Simulation summary

CsFeCrO4 in P63 was studied in PBE, where its energy of formation equals -1.7 eV/atom.
Within r2SCAN+U, Co11O16 in C2/m is found to have an energy of formation of -1.2 eV/atom.
NiPdPt in Imm2 was studied in PBE, where its energy of formation equals 0.0 eV/atom.
Ra2AcSbO6 in C2/m was studied in HSE06, where its energy of formation equals -2.6 eV/atom.
GaPH3Cl3 in P63mc was studied in r2SCAN+D4, where its energy of formation equals -0.8 eV/atom.
Li2EuN2 in P-3m1 was studied in r²SCAN, where its energy of formation equals -0.6 eV/atom.
Within r²SCAN, Nb3Ni4Sb4 in Pmm2 (no spin) is found to have an energy of formation of -0.3 eV/atom.
Within r²SCAN, LiPaO3 in Pmmn is found to have an energy of formation of -3.4 eV/atom.
Within r²SCAN, GdRu3B2 in P6/mmm is found to have an energy of formation of -0.5 eV/atom.
Ta4SnTe in Pmma was studied in PBE, where its energy of formation equals -0.1 eV/atom.
Ca2MnTcO6 in P21/m was studied in r2SCAN+U, where its energy of formation equals -2.5 eV/atom.
Within r2SCAN+rVV10, SnP2S in Pmn21 is found to have an energy of formation of -0.2 eV/atom.
Within r²SCAN, CaRu2As2 in I4/mmm is found to have an energy of formation of -0.7 eV/atom.
Within PBE+U, CoFeO2 in C2/m is found to have an energy of formation of -1.3 eV/atom.
Within r²SCAN, NaSbO3 in R-3c is found to have an energy of formation of -1.7 eV/atom.
BaCr2As2 in I4/mmm was studied in r2SCAN+rVV10, where its energy of formation equals -0.7 eV/atom.
Within r²SCAN, GdCrRu4Si3 in P4/nmm is found to have an energy of formation of -0.7 eV/atom.
CsLi5S3 in P4/mmm was studied in r²SCAN, where its energy of formation equals -1.4 eV/atom.
TeOF2 in P41 was studied in r2SCAN+rVV10, where its energy of formation equals -1.8 eV/atom.
SbSF in Cmc21 was studied in r2SCAN+D4, where its energy of formation equals -1.2 eV/atom.
Within r²SCAN, UNpO6 in Fm-3m is found to have an energy of formation of -3.1 eV/atom.
Within r²SCAN, Li5O3(O2)4 in Imm2 is found to have an energy of formation of -0.9 eV/atom.
Within r²SCAN, K2Cd2Te3 in Imm2 is found to have an energy of formation of -0.9 eV/atom.
Within r2SCAN+U, Mn4AsCl5 in P31m is found to have an energy of formation of -1.2 eV/atom.